Calculated properties

| crystal | space group | system | functional | remark | result |
|---|---|---|---|---|---|
| CaSi2O5 | P-1 | - | r2SCAN+rVV10 | - | shear modulus 84 GPa; Young's modulus 209 GPa |
| Ca3Ni2Ga9 | Immm, No. 71 | - | r2SCAN+rVV10 | - | magnetic moment 0.00 μB/atom |
| La8Ir24Ga15Bi | Cmm2 | - | DFT-r2SCAN | - | density 13.49 g/cm³; energy above competing phases 27 meV/atom; cohesive energy 5.86 eV/atom; states at Fermi level 0.57 per eV per atom |
| NiV3O8 | P1, No. 1 | - | r2SCAN+U | the magnetic order is undecided | largest atomic moment 1.66 μB; magnetisation 0.26 T; lead of parallel spins over the best other order 0.0 meV per magnetic atom |
| Pd4SnAs | Pnma, No. 62 | interstitial H atom (H_i) | DFT-r2SCAN | - | binding energy of one added H atom -0.66 eV; volume that one added H atom takes up 4.2 Å³; change of the cell's net moment with one H atom added 0.00 μB |
| MAX-phase Zr2InN | - | (10-10) slab | RPBE | - | adsorption energy of CO by RPBE -1.15 eV |
| otavite (CdCO3) | R-3c, No. 167 | - | derived from HSE06, and from the study of self-trapping (r2SCAN+rVV10, with the carrier's self-interaction removed), with any spin-orbit correction | - | calculated band gap, with any spin-orbit shift, less the depth of the self-trapped hole's level 3.61 eV |
| CdInAsTe | R3m, No. 160 | - | DFT-r2SCAN | - | formation energy -0.44 eV/atom |
| FeAl8Si7O28 | P1 | - | DFT-HSE06 | - | calculated band gap 2.23 eV |
| CaTlBi2 | P4/mmm, No. 123 | (201) slab | r2SCAN+rVV10 | - | work function 3.80 eV |
| zinc blende AlAs | F-43m, No. 216 | (311) slab | DFT-r2SCAN | may be polar | surface energy 1.14 J/m2 |
| Lu6Co2In | Immm | - | DFT-r2SCAN | - | magnetic moment 0.05 μB/atom |